Simulation summary

PBE+D3(BJ) predicts that orthorhombic Ca12Si3GeO4 (Pmm2) has a volume of 21 Å³/atom.
PBE gives tetragonal ScYN2 (P4/mmm) an elastic constant C44 of 137.9 GPa, a Poisson's ratio (Hill average) of 0.197, a longitudinal speed of sound in a polycrystal of 8.301 km/s, a transverse speed of sound in a polycrystal of 5.101 km/s and an elastic Debye temperature of 708.5 K.